Crystal, Symmetry, Functional, Result
tetragonal CoF4Mg, I-42m, r²SCAN+U, d(log moment)/d(log volume) 0.00; hydrostatic bulk modulus 79.2 GPa
triclinic GaOPSe3, P1, r2SCAN meta-GGA, principal component of the electric field gradient at the oxygen site 11.3 ×10²¹ V/m²; EFG asymmetry parameter η at the O site 0.26; magnitude of C_Q(O) 7.02 MHz; O NQR frequency ν_NQR (highest line) 2.08 MHz
CuSO4, P21/m, r²SCAN+rVV10 shifted to the HSE06 gap, threshold energy for direct absorption of 1 per micrometer 3.96 eV; computed onset–gap separation (E_onset − E_gap) 0.02 eV; threshold energy for direct absorption of 10 per micrometer 3.97 eV; α at 589 nm (direct transitions only) 0.00 per μm; theoretical maximum power conversion efficiency of a 0.5 μm thick solar cell from direct absorption 0.0 %
monoclinic AuRbScTe3, P21/m, r²SCAN+rVV10, magnitude of C_Q(Sc) 9.65 MHz; Sc NQR frequency ν_NQR (highest line) 1.97 MHz